Calculated properties

r2SCAN shifted to the HSE06 gap + SOC predicts that CsLiPbCl4 (P21/m) has a refractive index along the b axis at 589 nm of 1.87, a refractive index (589 nm, nearly ⊥ bc plane) of 1.91 and a principal refractive index at 589 nm (axis inclined 6° to c) of 1.96.